InGaZnO4 with an amorphous structure, O atom (of a hydroxyl; neighbours In at 2.24 Å (which has 5 O), In at 2.28 Å (6 O), In at 2.40 Å (5 O); H at 0.973 Å; 0.97 Å from the defect) at interstitial H (charge -1; as a hydroxyl; nearest metals Zn at 2.4 Å, Zn at 2.6 Å, In at 2.8 Å, In at 2.8 Å and In at 2.9 Å) by LAK on r2SCAN geometries (remark: such values missed their lab check; a learned potential made the glass; it may ionize in a larger cell; metals trap two of the electrons, and in HSE06 such forms are almost never as stable as charge +1) → C_Q(¹⁷O) -6.47 MHz, η (EFG) 0.33